Simulation summary

Formula  Case  Functional  Substitutional energy [eV]
stannic selenide (SnSe₂)  Bi atom occupying a Se lattice site in a sheet, 1 in 24  PBEsol  1.79